Computed values

one Se atom on free-standing graphene with a four-atom hole (one C and its three neighbours)
functional: transition-state theory on RPBE-D3(0) on r2SCAN+rVV10 geometries
remark: not checked against measurements; bonds of the sheet break open; a lower site may be missing; only between two bound sites, not for getting free; rough, by a factor of ten or more; no tunnelling
log10 of the rate of crossing the barrier through the sheet in s⁻¹ (from where it lands, 25 °C): -0.1
log10 of the rate of crossing the barrier through the sheet in s⁻¹ (from where it lands, 400 °C): 6.8